First-principles data

With B2GP-PLYP-D3(BJ)//ωB97X-D3(BJ), we obtain for the gas-phase dissociative electron attachment e⁻ + GaCl(OEt) → GaCl⁻ + OEt (remark: not checked against measurements; a structure keeps a stray imaginary mode) a minimum energy thermochemically required for the reaction at 0 K of 1.38 eV. With ωB97M-V//ωB97X-D3(BJ), we obtain for the dissociative attachment of a free electron to H2S (gas phase, products SH⁻ and H) (remark: not checked against measurements) a minimum energy thermochemically required for the reaction at 0 K of 1.59 eV. Calculations on the gas-phase dissociative ionization e⁻ + SnMeCl → SnCl⁺ + CH3 + 2 e⁻ with CCSD(T)//ωB97X-D3(BJ) (remark: not checked against measurements) yield a minimum energy thermochemically required for the reaction at 0 K of 9.53 eV. Calculations on the gas-phase dissociative ionization e⁻ + AlMe(tBu) → AlMe⁺ + tBu + 2 e⁻ with r2SCAN-D4//ωB97X-D3(BJ) (remark: not checked against measurements) yield a minimum energy thermochemically required for the reaction at 0 K of 8.93 eV.